Computed values

r2SCAN predicts that orthorhombic tantala (Ta2O5) in Cmmm, No. 65 (remark: doubtful: it includes the strain energy of another functional's geometry) has an E − E(Pmm2) of -28.31 meV atom⁻¹.

PET-MAD-S 1.6 (machine-learned potential) predicts that monoclinic Pb2SnTiS6 in Pm, No. 6 (remark: doubtful: it includes the strain energy of another functional's geometry) has an E − E(Pmm2) of -7.42 meV atom⁻¹.

r2SCAN gives tetragonal PZT 50/50 (Pb2ZrTiO6) in P4mm, No. 99 (remark: doubtful: it includes the strain energy of another functional's geometry) an E − E(Pmm2) of -9.23 meV atom⁻¹.